Simulation summary

PET-MAD-S 1.6 (machine-learned potential) predicts that ordered Na$_{0.5}$Li$_{0.5}$InTe$_{2}$ (space group I422) (remark: doubtful: the cell and its end members may not have kept one structure) has an excess enthalpy over a mechanical mixture of I4/mcm NaInTe$_{2}$ and I4/mcm LiInTe$_{2}$ of 2.904 meV/atom.